Ge3Si5 (space group Pmm2), +3% biaxial strain in the (001) plane, other dimensions held by PBE0 (remark: doubtful: the step to a band edge, which was taken from another method's bands, may not hold here) -> calculated band gap 1.46 eV
MgTiS3 (space group P4mm) by LDA+U (remark: doubtful) -> electron effective mass 0.60 electron masses